Simulation summary

compound & space group & case & functional & result \\
\hline
FeCu$_{3}$S$_{4}$ & #121 & Fe-site Au, site fraction 1/4 & DFT (r2SCAN) & electronic density of states near the Fermi level (within about 0.4 eV) 0.610 states/eV per atom; spin polarization P close to the Fermi level 22.47 %; net spin magnetisation per cell 9.902 Bohr magnetons; maximum atom-resolved spin moment 3.409 Bohr magnetons \\
Ag$_{2}$CuTi$_{3}$S$_{8}$ & #166 & - & N12 & electronic density of states near the Fermi level (within about 0.4 eV) 0.358 states/eV per atom; formation energy referenced to the R$\bar{3}$m phases of Ti$_{3}$Cu$_{3}$S$_{8}$ and Ti$_{3}$Ag$_{3}$S$_{8}$ 12.90 meV atom⁻¹ \\
LaRh2CoGa4 & R-3m & - & N12 & electronic density of states near the Fermi level (within about 0.4 eV) 0.510 states/eV per atom \\
AlCr & #129 & - & LAK & electronic density of states near the Fermi level (within about 0.4 eV) 0.456 states/eV per atom \\
Cr$_{6}$YGe$_{6}$ & #191 & - & hybrid DFT (HSE06) & electronic density of states near the Fermi level (within about 0.4 eV) 0.409 states/eV per atom \\
Zn$_{6}$IrCa$_{2}$ & #164 & - & r²SCAN+SOC & electronic density of states near the Fermi level (within about 0.4 eV) 0.355 states/eV per atom \\
Ga$_{3}$Ni$_{2}$Co & #123 & Co-site Fe, site fraction 1/4 & DFT-PBEsol & electronic density of states near the Fermi level (within about 0.4 eV) 0.522 states/eV per atom \\
HfTi5AlC3 & R3m & - & SOGGA11 & electronic density of states near the Fermi level (within about 0.4 eV) 0.522 states/eV per atom \\
Sb$_{5}$Se$_{8}$ & #216 & - & optB86b-vdW & electronic density of states near the Fermi level (within about 0.4 eV) 0.225 states/eV per atom \\
AlGa$_{3}$Ir$_{4}$ & #123 & neutral Al-on-Ga antisite defect (site 2 of 2), 32 atoms per supercell & MS-PBEl & electronic density of states near the Fermi level (within about 0.4 eV) 0.303 states/eV per atom \\
Ni$_{7}$Ta & #225 & - & mBEEF & electronic density of states near the Fermi level (within about 0.4 eV) 0.781 states/eV per atom; spin polarization P close to the Fermi level -64.36 %; maximum atom-resolved spin moment 1.014 Bohr magnetons \\
CaF2-type NiSi$_{2}$ & - & - & BEEF-vdW & electronic density of states near the Fermi level (within about 0.4 eV) 0.343 states/eV per atom \\
Sn$_{3}$Si$_{5}$C$_{6}$Ge$_{2}$ & #1 & - & DFT (LDA) & electronic density of states near the Fermi level (within about 0.4 eV) 0.128 states/eV per atom \\
Co$_{4}$FeCr$_{3}$ & #42 & - & DFT-PBEsol & electronic density of states near the Fermi level (within about 0.4 eV) 1.058 states/eV per atom; formation energy referenced to the Pmma phases of CrCo and FeCo -41.47 meV atom⁻¹ \\
YZrCu4Si4 & P4/mmm & Fe substituting for Cu, 6.25% Fe & DFT-PBEsol & electronic density of states near the Fermi level (within about 0.4 eV) 0.276 states/eV per atom; spin polarization P close to the Fermi level -4.25 %; net spin magnetisation per cell 1.017 Bohr magnetons; maximum atom-resolved spin moment 0.911 Bohr magnetons \\
Fe$_{6}$GeSi & #123 & Fe-site Ru (next to 8 Fe and 4 Ge), site fraction 1/24 & DFT-PBEsol & electronic density of states near the Fermi level (within about 0.4 eV) 0.933 states/eV per atom; spin polarization P close to the Fermi level -48.97 %; net spin magnetisation per cell 48.66 Bohr magnetons; maximum atom-resolved spin moment 2.183 Bohr magnetons \\
ZnPd$_{2}$CoSc$_{4}$ & #166 & neutral Sc vacancy (next to 3 Co, 4 Pd, 6 Sc and 1 Zn), 32 atoms per supercell & r²SCAN+rVV10 & electronic density of states near the Fermi level (within about 0.4 eV) 0.576 states/eV per atom \\
Al$_{6}$CuNi$_{3}$ & #156 & - & DFT-PBEsol & electronic density of states near the Fermi level (within about 0.4 eV) 0.230 states/eV per atom \\
orthorhombic Pt$_{3}$Si & - & - & hybrid DFT (HSE06) & electronic density of states near the Fermi level (within about 0.4 eV) 0.202 states/eV per atom \\
Ni$_{4}$Zr$_{3}$Si$_{2}$Ge$_{2}$ & #8 & - & DFT-PBEsol & electronic density of states near the Fermi level (within about 0.4 eV) 0.426 states/eV per atom; formation energy referenced to the Immm phases of Zr$_{3}$Ni$_{4}$Ge$_{4}$ and Zr$_{3}$Ni$_{4}$Si$_{4}$ 0.181 meV atom⁻¹ \\
W$_{3}$NbS$_{6}$Te$_{2}$ & #8 & - & MS0 & electronic density of states near the Fermi level (within about 0.4 eV) 0.275 states/eV per atom \\
Ti4Fe3Pd & P4/mmm & neutral Fe vacancy (site 2 of 3), 32-atom cell & DFT-PBEsol & electronic density of states near the Fermi level (within about 0.4 eV) 0.894 states/eV per atom; spin polarization P close to the Fermi level 8.21 %; net spin magnetisation per cell 0.945 Bohr magnetons; maximum atom-resolved spin moment 0.458 Bohr magnetons \\
Cu$_{13}$Au$_{3}$ & #38 & Au-site Pt (next to 2 Au and 10 Cu), site fraction 1/6 & HISS & electronic density of states near the Fermi level (within about 0.4 eV) 0.214 states/eV per atom \\
In$_{3}$RuY & #221 & - & DFT-PBEsol & electronic density of states near the Fermi level (within about 0.4 eV) 0.439 states/eV per atom \\
Cu$_{5}$AgPd$_{2}$ & #139 & neutral Ag vacancy, 32 atoms per supercell & DFT (r2SCAN) & electronic density of states near the Fermi level (within about 0.4 eV) 0.338 states/eV per atom \\
NbSiSe & #129 & - & rVV10 & electronic density of states near the Fermi level (within about 0.4 eV) 0.445 states/eV per atom \\
β-AlCo & - & Al-site Zr, site fraction 1/16 & hybrid DFT (HSE06) & electronic density of states near the Fermi level (within about 0.4 eV) 0.343 states/eV per atom \\
Ta2MnOs & P4/mmm & - & DFT-PBEsol & electronic density of states near the Fermi level (within about 0.4 eV) 0.828 states/eV per atom; spin polarization P close to the Fermi level 19.65 %; maximum atom-resolved spin moment 0.286 Bohr magnetons \\
HfZr3N & Pm-3m & - & HSEsol & electronic density of states near the Fermi level (within about 0.4 eV) 0.702 states/eV per atom \\
Ca$_{8}$As$_{5}$S & #82 & - & DFT (LDA) & electronic density of states near the Fermi level (within about 0.4 eV) 0.487 states/eV per atom \\
Ga$_{4}$Co$_{2}$Hf$_{3}$ & #174 & Ga-site Sn (9-fold site), 25% Sn doping & DFT (r2SCAN) & electronic density of states near the Fermi level (within about 0.4 eV) 0.365 states/eV per atom \\
W$_{3}$SiO$_{8}$ & #21 & - & DFT-PBEsol & electronic density of states near the Fermi level (within about 0.4 eV) 0.294 states/eV per atom; formation energy referenced to the I41/amd phases of WO$_{2}$ and SiO$_{2}$ 78.42 meV atom⁻¹ \\